Computed values

Compound  System  Method  Remark  Result
aluminium nitride  Ge substitutional on Al next to an interstitial H atom, charge -1, spin 1/2, about Cs symmetry, nucleus: Al with 4 N at 1.85 to 1.90 Å, 3.18 Å from the atom with the most spin  DD-PBE0 on HSE06 geometries  this charge is never the stable one; the isotropic part lacks core polarization  isotropic ²⁷Al hyperfine coupling a -5.92 MHz; axial ²⁷Al hyperfine coupling b (A∥ = a + 2b) -0.30 MHz
m-HfO2(-111) surface with mixed hydroxylation, 2.3 bridging and 2.3 terminal OH per nm²  reaction O-H* + MoCl5 → O-MoCl4* + HCl (first ligand exchange), 1.31 nm² cell  RPBE//r²SCAN+rVV10  r2SCAN+rVV10 missed its lab check on barriers; a higher saddle may lie on the way; a lower path may exist  transition-state energy (relative to the separated reactants) 0.36 eV; reverse barrier (from the adsorbed products) 1.02 eV
α-cristobalite SiO2(101) with 4.9 Q³ silanols/nm²  intact adsorbed AlH3(NMe3), coverage 0.61 per nm²  r²SCAN on r²SCAN+rVV10 geometries  -  shift of the vacuum level by the adsorbate (relative to the adsorbate-free surface) -0.52 eV
hydroxylated α-Al2O3(0001), with 15.3 bridging OH per nm²  N atom (in a molecule with no bond to the surface; bonded to H and 2 Si; donating an H bond to O) of intact adsorbed SiMe3(NHSiMe3), coverage 0.73 per nm²  r²SCAN ΔSCF on r²SCAN+rVV10 geometries  its lab check passed, but had no case like this  core-level N 1s binding energy (from the vacuum level of the adsorbate-free surface, calibrated to one measured line) 401.98 eV